Simulation summary

ScVGe (I4/mmm) | DFT (r2SCAN) | largest atom-resolved magnetic moment: 1.81 μ_B | saturation magnetic polarisation J_s: 0.00 T | magnitude of the spin polarisation of the Fermi-level density of states: 0.00 % | ferromagnetic stabilization energy relative to the lowest competing magnetic order: -160 meV per magnetic atom
ordered In0.8Al0.2P (I-4) | DFT (r2SCAN) | shear modulus: 37 GPa | E: 96 GPa
Mn6GaGe (P4/mmm) | revTPSS | magnetic moment per atom: 0.3 μB per atom
LuAu2CrS4 (C2/c) | DFT (r2SCAN) | largest atom-resolved magnetic moment: 2.79 μ_B | saturation magnetic polarisation J_s: 0.00 T | ferromagnetic stabilization energy relative to the lowest competing magnetic order: -2.5 meV per magnetic atom
Li4Si3(BF4)4F12 (I-43m) | DFT (r2SCAN) | shear modulus: 6 GPa | E: 16 GPa
NbCr2GaC2 (P63/mmc), (10-12) surface | DFT (r2SCAN) | work function: 4.1 eV
Mn2GeTe4 (P-4m2) | r2SCAN+rVV10 | mean atomic volume: 30 A^3/atom
CuMoO3 (P-1) | DFT (r2SCAN) | mean atomic volume: 12 A^3/atom
La2ZnNiS5 (Pnma) | r2SCAN+rVV10 | theoretical density: 5.05 g cm⁻³ | formation energy with respect to competing phases: 56 meV atom⁻¹ | cohesive energy (E_coh): 5.06 eV atom⁻¹
ordered In0.25Al0.75N (P2_1) | DFT (r2SCAN) | E_f: -1.2 eV atom⁻¹
Ba2SiSb6 (C2/m) | DFT (r2SCAN) | calculated bandgap: 0.0 eV
Sr3Er2Ru12O36 (Pm) | DFT (r2SCAN) | E_f: -1.5 eV atom⁻¹
NaCaSb (Pnma) | DFT (r2SCAN) | E_f: -1.0 eV atom⁻¹
ZrCo2Ag (P4/nmm) | DFT (r2SCAN) | mean atomic volume: 15 A^3/atom
CmPS3 (I-42m) | r2SCAN+rVV10 | mean atomic volume: 23 A^3/atom
Cs3Ag3Bi2 (Cmce) | DFT (r2SCAN) (remark: with spin-orbit coupling) | formation energy with respect to competing phases: 58 meV atom⁻¹